Computed values

We ran r2SCAN on monoclinic PtRuTe4 in P2/m and found that its ρ_calc is 9.08 g/cm3, its energy relative to competing phases is 131 meV atom⁻¹, its atomisation energy per atom is 3.79 eV/atom and its D(EF) is 0.64 per eV per atom. When U3NiRu2Al3 in P-62m is calculated with r2SCAN, the ρ_calc is 10.75 g/cm3, the energy relative to competing phases is 49 meV atom⁻¹, the atomisation energy per atom is 5.41 eV/atom and the D(EF) is 0.41 per eV per atom. When cubic TlTaF6 in Fm-3m is calculated with r2SCAN, the ρ_calc is 3.95 g/cm3 and the atomisation energy per atom is 5.09 eV/atom. When SbBr4Cl in P-1 is calculated with r²SCAN+D4, the ρ_calc is 4.17 g/cm3 and the energy relative to competing phases is 14 meV atom⁻¹.